Computed values

At the SevenNet-l3i5 (machine-learned potential) level, NbTaLi₂O₆ (space group R3̄) (+0.75% uniaxial strain along [0001]) shows an elastic strain energy of 0.352 meV atom⁻¹ and a σ (uniaxial, tension positive) of 1.379 GPa.
At the DFT (PBEsol) level, Zr₃TeSe₃S₂ (space group R3) shows a volume per atom of 25.2 A^3/atom.